Computed values

formula, space group, case, method, remark, result
Al3Sc, "Pm-3m, cubic", F_i diffusion, PBEsol + harmonic transition-state theory on rescaled r²SCAN geometries and vibrations, not checked against measurements, log10 of the diffusivity in m²/s (100 °C) -13.2; log10 of the diffusivity in m²/s (400 °C) -10.2; log10 of the diffusivity in m²/s (800 °C) -8.9; activation energy of diffusion (Arrhenius slope at 400 °C) 0.48 eV; log10 of the diffusion prefactor D0 in m²/s (400 °C) -6.6
gaseous SiH3(SiMe3), -, name: (trimethylsilyl)silane, ωB97M-V//ωB97X-D3(BJ), -, vertical ionization energy 9.53 eV; adiabatic ionization energy 8.58 eV
gaseous InCl(OMe), -, name: chloro(methoxo)indium, ωB97X-D3(BJ), -, Hirshfeld charge on the In atom 0.55 e; Hirshfeld charge on the Cl atom -0.28 e; Hirshfeld charge on the methoxo ligand -0.27 e; Hirshfeld spin population on the In atom 0.65; Hirshfeld spin population on the Cl atom 0.14; Hirshfeld spin population on the methoxo ligand 0.21
amorphous SiO2 surface bearing 4.1 OH groups per nm², -, "octylphosphonic acid adsorbed, 2.90 nm² cell", r²SCAN+rVV10, not checked against measurements; one patch of a glass that a learned potential made; the slab has a lower form, molecular adsorption energy (negative if bound) -1.79 eV
the gas-phase dissociative electron attachment e⁻ + SiCl(NH2) → Si(NH2) + Cl⁻, -, -, PBE0-D3(BJ)//ωB97X-D3(BJ), not checked against measurements, thermochemical threshold energy at 0 K 0.93 eV
H at the (10-12)[1-210] symmetric tilt grain boundary in hcp Ru, -, "interstitial, 1.46 solute atoms per nm²", LAK + Landauer transport, the same calculation in r2SCAN missed its lab check on pure metals' clean boundaries; may not be converged, specific resistance added to the clean boundary's -0.002 fΩ m²; specific resistance 0.548 fΩ m²; mean electron reflection probability 48.9 %; Landauer conductance per area 0.8931 ×10¹⁵ S/m²
the reaction SiOCH(CH2N(CH3)2)(CH3)* → dmap* + Si* on Cu(111), -, dmap: 1-dimethylamino-2-propoxide, harmonic transition-state theory on RPBE//rev-vdW-DF2, -, "log10 of the forward rate constant in s⁻¹ (200 °C) -3.8; log10 of the forward rate constant in s⁻¹ (300 °C) -0.9; log10 of the forward rate constant in s⁻¹ (400 °C) 1.1; log10 of the backward rate constant in s⁻¹ (300 °C, per site at unit coverages) 9.4"
vacuum-separated Hf0.5Zr0.5O2 (101) slab containing 2 cation planes and constructed from the tetragonal structure (space group P42/nmc), -, "indexed on a 3.6 × 3.6 × 5.2 Å cell, Hf and Zr in alternate planes, with 4 × (O replaced by 2 F) on each face per 45 Å² cell", r²SCAN+rVV10, not checked against measurements, energy of the crystal that it was cut from relative to the bulk monoclinic (P21/c) phase 94.9 meV per cation
amorphous indium zinc oxide with an atomic In:Zn ratio of 1:3, -, "O atom (bonded to 1 In and 3 Zn at 1.94 to 2.11 Å), defect-free, quenched sample 1", r²SCAN with semicore states, such values missed their lab check; a learned potential made the glass, quadrupole coupling C_Q of ¹⁷O 4.30 MHz
amorphous InGaZnO4 cooled from the melt at 3 K/ps, -, "Ga atom (bonded to 4 O at 1.80 to 1.89 Å), defect-free, quenched sample 5", r²SCAN with semicore states, such values missed their lab check; a learned potential made the glass, quadrupole coupling C_Q of ⁷¹Ga 17.5 MHz
atomic nitrogen adsorbed on RhAl(110) exposing both Al and Rh atoms, -, -, rev-vdW-DF2, -, shortest bond from adsorbate N to surface Al 1.83 Å; shortest bond from adsorbate N to surface Rh 2.23 Å
Si0.5Ge0.5(100)-(2×1) slab with every dimer atom bonded to a single H, -, "etch step (*Ge)(*GeH)(*Si)SiH + HCl(g) → (*Ge)(*GeH)(*Si)SiCl + H2(g) (HCl replacing H), at a site where one Si atom starts bonded to H at 1.49, Si at 2.36, Ge at 2.40, Ge at 2.45 Å, 1.22 nm² cell", r²SCAN+rVV10, this method missed its lab check on barriers; one random arrangement of the alloy, "activation barrier (from the adsorbed state) 1.20 eV; transition-state energy (relative to the separated reactants) 1.03 eV; reverse barrier (from the adsorbed products) 1.92 eV; overall barrier (largest rise from any state to a later one, desorption included) 1.20 eV"
interstitial O at the asymmetric 33.6° grain boundary (-2 -13 5)/(-3 -3 2) (Σ33) in bcc Mo, -, "site ranked 57 of 90 from the most stable by a learned potential, 0.72 solute atoms per nm²", GGA-PBEsol, not checked against measurements, segregation energy from its most stable site in bulk Mo (negative if bound) -0.86 eV
isolated system of one neutral scandium atom and one neutral molybdenum atom, -, "lowest electronic state found, positive if the Mo end is positive", scalar-relativistic r²SCAN, -, dipole moment (1.2 Å apart) 0.40 D; dipole moment (1.3 Å apart) -0.23 D; dipole moment (1.4 Å apart) -0.83 D; dipole moment (1.5 Å apart) -1.35 D; dipole moment (1.6 Å apart) -1.78 D; dipole moment (1.8 Å apart) -2.42 D
amorphous Al2O3 surface bearing 7.2 OH groups per nm², -, "MoCl5 adsorbed on a full inhibitor layer of benzenethiol (bound by PhSH + OH* → C6H5S* + H2O; 2.7 per nm²), 1.11 nm² cell", rev-vdW-DF2//r²SCAN+rVV10, not checked against measurements; one patch of a glass that a learned potential made; the slab has a lower form, molecular adsorption energy (negative if bound) -1.49 eV
interstitial H2O (molecular or as 2 OH) in a-In-Ga-Zn-O with In:Ga:Zn = 4:2:3, -, "at a site beside a void where it rests at charge 0 as two hydroxyls, with O bonded to Zn at 2.12 Å, In at 2.18 Å, In at 2.21 Å, and O bonded to In at 2.19 Å, In at 2.25 Å, In at 2.43 Å", DD-PBE0, "a learned potential made the glass; not checked against measurements, and a related check on crystals missed; one site in one model", energy as two hydroxyls less that as the whole molecule -0.73 eV
wurtzite ZnO co-doped with Li (8.33% of cation sites) and Al (8.33% of cation sites), -, "stress-free, one quasi-random Zn40Li4Al4O48 cell", r²SCAN, not checked against measurements, longitudinal sound speed along c at open circuit 6.28 km/s
reaction NiCl* → Ni* + Cl* on Al/Ni-terminated NiAl(110) precovered with 6.4 CH per nm², -, 0.94 nm² cell, RPBE//rev-vdW-DF2, the layer has a lower arrangement that the search missed; counts from the reactant's rearranged layer, "energy of the transition state less that on the clean surface, both relative to the gas -0.21 eV"
post-reaction complex for the gas-phase ligand metathesis IrF6 + SiH2Cl2 → IrHF5 + SiHCl2F, -, quartet, r²SCAN-D4//ωB97X-D3(BJ), not checked against measurements; strong spin-orbit coupling is left out, enthalpy at 298 K relative to the separated reactants -146.1 kJ/mol
O/Pd(111) penetration TS, -, "1.7 O atoms/nm², between its most stable site on the surface and that up to 2.15 Å deep", rev-vdW-DF2, -, height of O above the clean surface's top atoms -0.92 Å; distance from O to the nearest Pd 1.96 Å; Bader charge of O -0.71 e
clean AlN(10-10) surface, -, "surface Al atom (bonded to 3 N, and to Cl of the adsorbate; level with the adsorbate-free surface's top heavy atom; Al-N 1.85 to 1.91 Å, Al-adsorbate Cl 2.34 Å; one of 2 alike) beside reacted AlCl3 (split into AlCl2 (on Al and N) and Cl (on Al)), coverage 1.08 per nm²", r²SCAN ΔSCF on r²SCAN+rVV10 geometries, "its lab check passed, but had no case like this; its calibration, in a metal, may not carry over; other products may be lower", "core-level Al 2p3/2 binding energy (from the vacuum level of the adsorbate-free surface, calibrated to one measured line) 78.78 eV"
baddeleyite-type HfO2, -, "interstitial B (B_i), net spin 1 μB at charge +2 and 0 μB at charge +1, in a metastable form at charge +1", HISS + one-dimensional multiphonon theory with HSE06 coupling, "one charge is never the lowest (negative U); other routes probably dominate; near or past the s-wave limit, so it only shows fast capture; such values missed their lab check badly, and real capture can be far faster", direct multiphonon capture cross-section at 300 K (electron capture at charge +2) 9.3e-15 cm²
4H-SiC, -, "N–F defect pair (N_C–F_i), 4H polytype, charge +1, spin 1/2, on the quasi-cubic site of C, about Cs symmetry, nucleus: C with 4 Si at 1.87 to 1.89 Å, 4.31 Å from the atom with the most spin", HSE, this charge is never the stable one, principal ¹³C hyperfine value (smallest in size) 3.40 MHz; principal ¹³C hyperfine value (middle in size) 3.46 MHz; principal ¹³C hyperfine value (largest in size) 5.02 MHz; core-polarization part of the isotropic ¹³C hyperfine coupling -0.25 MHz
amorphous In-Ga-Zn-O (In:Ga:Zn = 3:1:2), -, "O atom (neighbours Ga at 1.90 Å (which has 5 O), In at 2.04 Å (5 O), In at 2.20 Å (6 O)), defect-free, quenched sample 2", r²SCAN, not checked against measurements; a learned potential made the glass, initial-state O 1s binding-energy shift (relative to its element's mean in the defect-free film) -0.31 eV
SiH3SiH2* decomposition to SiH3* + SiH2* on an Ni-terminated δ-Ni2Si(100) slab with axes labelled so that b < a < c, -, -, harmonic transition-state theory on RPBE//rev-vdW-DF2, "a bond is so stretched that an adsorbate may be little more than its pieces; the barrier may be too low, as DFT didn't follow the whole path", log10 of the forward rate constant in s⁻¹ (200 °C) 8.4; log10 of the forward rate constant in s⁻¹ (300 °C) 9.1; log10 of the forward rate constant in s⁻¹ (400 °C) 9.6
"H_i defect in amorphous Ga-Zn oxide, cation ratio Ga:Zn = 1:2", -, "156-atom sample no. 3, Fermi level at the conduction band minimum, against ½H2", HSE06 (relaxed in HSE06), a learned potential made the glass; not checked against measurements; includes a lasting rearrangement of the glass, "formation energy at the most stable site (charge -1, as a hydroxyl beside two trapped electrons) 0.22 eV"
pristine (-111) facet of monoclinic-phase ZrO2, -, "ordered monolayer of the thiol C4H10S (R-SH → RS* + H*, R = butyl, H* on a surface anion), 4.51 molecules per nm², 2 per cell", optB88-vdW on rev-vdW-DF2 geometries, "this kind of calculation missed its lab check; such changes were mostly too negative; protons moved, so the layer isn't quite the equation's product", "change in work function on coating (the step in the vacuum level, with no band bending) -0.78 eV"
B- and P-doped silica glass with B:P:Si = 3:2:14 (simulated as Si28B6P4O75), -, "reaction Si-O + H2O → Si-OH + H-O of one molecule with one Si-O bond, at one 1.65 Å bond picked for a low product, with the attacked Si bonded to 4 O, and the leaving O to 1 P and 1 Si at an angle of 137° to the bond", rev-vdW-DF2 on r²SCAN+rVV10 geometries, the same calculation in r2SCAN+rVV10 missed its lab check on reaction energies; the glass is a bond-switching model, "reaction energy (from the free gas and the empty glass, negative if favourable) -0.47 eV"
aqueous cleavage of the Sb-O bond of Sb(OH)2-OSb(OH)2 (a cluster model of the native oxide of a III-V compound of Sb) by HF with H3O⁺, -, "3 further explicit waters, etchant at 1 mol/L, its parts already together, associative path", LC-ωPBE-D3(BJ)/SMD//B3LYP-D4, "this method missed its lab check; the change with temperature is unreliable; rough, as its top isn't a saddle", "log10 of the Eyring rate per bond in s⁻¹ (80 °C, 1 mol/L of preassociated etchant) 8.4"
amorphous In-Ga-Zn-O (In:Ga:Zn = 2:1:2), -, "O atom (bonded to 2 In and 2 Zn; 2.85 Å from the defect) at an O vacancy holding two H (charge +2; as one H on metal and a hydroxyl; the missing O was bonded to 3 In and 1 Ga; nearest metals Ga at 1.8 Å, In at 2.3 Å, In at 2.5 Å, In at 2.5 Å and Ga at 3.6 Å)", r²SCAN, "not checked against measurements; a learned potential made the glass; without the cell's charged background, about 0.2 eV higher per unit of positive charge; with the core hole its sign may differ", initial-state O 1s binding-energy shift (relative to its element's mean in the defect-free film) 0.45 eV; initial-state O 1s binding-energy shift (relative to the same atom without the defect) 0.17 eV
wurtzite GaN, P63mc, "Ge on N's site, charge 0, spin 1/2, about C1 symmetry", DD-PBE0 on HSE06 geometries, -, net spin on all the Ga atoms 0.25 electrons; net spin on all the Ge atoms 0.39 electrons; net spin on all the N atoms 0.36 electrons
H_i near the SiO2/4H-SiC interface on the polar c-plane faces, -, "2.4 Å into the 4H-SiC from interface 2, the C face, (000-1), of 4H-SiC against SiO2, bonded to 1 C + 1 Si at charge +1, bonded to 1 C at charge -1", HSE, one site in one model, "net spin moment (charge state 0) 1 μB; length of the H atom's shortest bond, to C (charge state 0) 1.08 Å; intrinsic atomic orbital (IAO) charge of the H atom (charge state 0) 0.16 e; largest Hirshfeld spin of one atom, on C (charge state 0) 0.59 μB"